Calculated properties

According to transition-state theory on rev-vdW-DF2//r²SCAN+rVV10, the reaction Ru(tmm)(CO)3 → Ru(tmm)(CO)2* + CO (Ru(tmm)(CO)3 = tricarbonyl(trimethylenemethane)ruthenium) at a full inhibitor layer of butyltrihydroxysilane (bound by Si(nBu)(OH)3 → SiC4H11O3* + H*; 2.8 per nm²) on methylated amorphous SiO₂ as a model for SiOCH, with 2.8 Si–CH₃ nm⁻² and 1.4 OH nm⁻² (at a gas pressure of 10 Pa, in a 1.45 nm² simulation cell) (remark: not checked against measurements; a surface atom is drawn up, over an unknown barrier; an unconfirmed saddle; one patch of a glass that a learned potential made; the slab may have a lower form; with estimated vibrations) has a log10 k_fwd (k_fwd in s⁻¹, adsorbed reactant) at 250 °C of -8.1. According to transition-state theory on optB88-vdW//r²SCAN+rVV10, the reaction RuO4 → RuO4* (in which the surface's Si-N bond parts) at a full inhibitor layer of butanoic acid (bound by nPrCOOH + NH2* → C4H7O2* + NH3; 4.3 per nm²) on amorphous Si₃N₄, surface groups: 4.3 NH₂/nm² + 4.3 NH/nm² (at a gas pressure of 10 Pa, in a 1.16 nm² simulation cell) (remark: not checked against measurements; from a constrained structure, not a true saddle; its edge-sharing tetrahedra may be unusually reactive; its electronic state is in doubt; one patch of a glass that a learned potential made; the slab has a lower form; with estimated vibrations) has a log10 k_fwd (k_fwd in s⁻¹, adsorbed reactant) at 250 °C of -39.0.